O-deficient site (V_O) with 2 F added, close to the a-HfO₂/a-In₂O₃ interface, 0.0 angstroms inside the HfO₂ (amorphous) from interface 1
functional: HSE06
remark: one site in one model; a lower structure may be missing; includes a wider rearrangement of the stack; not checked against measurements
dissociation energy into 2 separate interstitial F atoms 5.1 Å into amorphous HfO₂ (positive if bound), Fermi level at the valence band maximum of amorphous In₂O₃: 3.67 eV
F binding energy, positive when bound, referenced to 2 separate F_i 5.1 Å into a-HfO₂, EF at mid-gap of a-In₂O₃: 3.67 eV
EB (bound if positive) relative to 2 separate interstitial F atoms at 5.1 Å in a-HfO₂, for EF = E_CBM(a-In₂O₃): 3.67 eV